First-principles data

Within r2SCAN+rVV10, atomic H adsorbed on Cu(100), with half a layer of Cl in fourfold hollows (c(2×2)) (adsorbate density 0.99 nm^-2) is found to have a shortest H-Cu bond length between adsorbate and surface of 1.81 Å.